Calculated properties

## α-cristobalite SiO2(101) with 4.9 single silanols per nm², etch step (*O)3SiH + HF(g) + H2O(g) → (*O)2SiHF + *OH + H2O(g) (HF breaking the Si-O back bond, with H2O as the proton's relay), 1.63 nm² cell
r2SCAN+rVV10 results
Si-F distance at the transition state (a bond that the reaction forms): 1.74 Å
O-H distance at the transition state (a bond that the reaction forms, shorter of two): 0.98 Å
O-H distance at the transition state (a bond that the reaction forms, longer of two): 1.25 Å
scissile F–H bond length in the transition structure: 1.79 Å
scissile O–H bond length in the transition structure: 1.18 Å
scissile Si–O bond length in the transition structure: 1.77 Å

## W (Im-3m), Al randomly substituted for W, N_defects/N_sites = 12.0/100
PBEsol results
g(EF), electronic density of states per atom at the Fermi level: 0.48 states/(eV atom)

## α-MoO3(010)-supported W_5 cluster (bare support), lowest total energy among the structures sampled, no cluster-surface reaction
rev-vdW-DF2 results
remark: the same calculation in r2SCAN+rVV10 missed its lab check; may include a change of the surface itself; an atom lies within the surface; a much lower form may have been missed; rests on an intact structure that is metastable against reacting with the surface; the program warned about an electronic state
formation energy per atom with respect to bulk metal: 1.44 eV
average binding energy per atom of the supported cluster, free-atom reference (positive = bound): 7.29 eV
energy cost of dividing into two surface-bound clusters with 3 and 2 atoms: -0.59 eV

## AlN in the flat-layer P6_3/mmc-type hexagonal structure (planarity imposed), with Mg on 16.7% and Ta on 8.33% of cation sites, εxx = εyy = -2% referred to the wurtzite phase's (0001) plane, one SQS realization, Al36Mg8Ta4N48
HSE06 on r2SCAN+rVV10 geometries results
remark: not checked against measurements
total energy relative to the wurtzite-structure film: 474.5 meV per formula unit

## reaction CH3C(CH)CC(CH)CH3* + O* → CH3C(C)CC(CH)CH3* + OH* on the Ru(10-11) surface
harmonic transition-state theory on r2SCAN+rVV10//rev-vdW-DF2 results
remark: the same calculation in rev-vdW-DF2 missed its lab check on barriers; close to its periodic image, so may depend on the cell's size
log10(kf/s⁻¹) at 200 °C, per site at unit coverages: -0.4
log10(kf/s⁻¹) at 300 °C, per site at unit coverages: 2.0
log10(kf/s⁻¹) at 400 °C, per site at unit coverages: 3.7
log10 of the reverse rate constant in s⁻¹ at 300 °C, per site at unit coverages: 3.7

## Mo (110), bare, reaction aniline → C6H6N* + H* (by C-H scission), supercell area 1.12 nm², p_gas = 10 Pa
transition-state theory on rev-vdW-DF2//r2SCAN+rVV10 results
remark: this method missed its lab check on sticking probabilities; assumes that the H is carried off; with estimated vibrations
log10 of net reaction events per site per second at 150 °C, disregarding competing reactions: 4.2
log10 of net reaction events per site per second at 250 °C, disregarding competing reactions: 4.4
log10 of net reaction events per site per second at 350 °C, disregarding competing reactions: 4.3
log10 of net reaction events per site per second at 450 °C, disregarding competing reactions: 4.3

## Nb on Mo's site in free-standing monolayer MoS2 (2H) under 2% biaxial compression
r2SCAN+rVV10 results
remark: such values missed their lab check
charge-state transition level (-1/0) referenced to the VBM: 0.49 eV
charge-state transition level (-1/0) under the CBM: 1.53 eV
position of the 0/-1 defect transition level relative to E_vac: -5.61 eV

## gas-phase dissociative electron attachment e⁻ + AlH2(nPr) → AlH(nPr) + H⁻
r2SCAN-D4//ωB97X-D3(BJ) results
remark: not checked against measurements
thermochemical reaction threshold ΔE(0 K): 2.73 eV

## ZnO in the NaCl (B1) structure containing 25% strontium on the metal sites, zero stress, one Zn36Sr12O48 special quasirandom structure (SQS)
PBEsol results
remark: not checked against measurements
a lattice parameter: 4.548 Å

## perovskite SrTiO3 with 2 Y for Sr and 2 Al for Ti in 8 formula units, one quasi-random cell, stress-free
PBEsol results
remark: not checked against measurements
E − 0.75 E(perovskite SrTiO3) − 0.25 E(perovskite YAlO3): 147.3 meV per formula unit

## the aqueous equilibrium [TiO(H2O)5]²⁺ + NO3⁻ + H⁺ ⇌ [Ti(NO3)(OH)(H2O)4]²⁺ + H2O, ligand, in any protonation state: nitrate
PBE0-D3(BJ)/SMD//B3LYP-D4 with 12 explicit outer waters results
remark: not checked against measurements, and ωB97M-V/SMD's mean absolute error on binding constants is 1.8 log units
log K at 25 °C: -6.3

## electron-attachment-induced dissociation of gaseous LaCl into La⁻ and a neutral chlorine atom
ωB97M-V//ωB97X-D3(BJ) results
remark: not checked against measurements; a ground state's spin is unsure; spin-contaminated; an atom's spin-orbit lowering may be too small
thermochemical reaction threshold ΔE(0 K): 4.89 eV